Computed values

BaSbAuTe₃ [#11] by r2SCAN → hole mass (harmonic mean over directions) 0.852 m_e
PdRb₂F₃Cl [#38] by TASK (remark: doubtful) → hole mass (harmonic mean over directions) 2.507 m_e
Zr₂SSeTe₂ [#160] by r²SCAN+rVV10 → hole mass (harmonic mean over directions) 0.516 m_e
cadmium zinc telluride (Cd₆ZnTe₇) [#160] by PBEsol → hole mass (harmonic mean over directions) 0.149 m_e, shear modulus (Hill average) 14.92 GPa, Young's modulus (Hill average) 40.04 GPa, elastic constant C11 65.06 GPa, elastic constant C12 31.61 GPa
Ga₂CaSiN₄ [#121] by r²SCAN-L → hole mass (harmonic mean over directions) 1.087 m_e
Cs2PdH6 [Fm-3m] by MS1 → hole mass (harmonic mean over directions) 2.317 m_e
AgCaSbO₄ [#82] by PBEsol → hole mass (harmonic mean over directions) 5.641 m_e, shear modulus (Hill average) 3.62 GPa, Young's modulus (Hill average) 10.53 GPa, elastic constant C11 57.76 GPa, elastic constant C12 46.80 GPa
Ba2Lu2O5 [Ima2] by r2SCAN (remark: doubtful) → hole mass (harmonic mean over directions) 0.904 m_e